Computed values

r2SCAN run on tetragonal Cd₄KP₃ [P4/mmm, #123] finished: magnetic moment per atom = 0.0 μ_B/atom
r2SCAN run on tetragonal Pd₂CsP₂ [P4/mmm, #123] finished: magnetic moment per atom = 0.0 μ_B/atom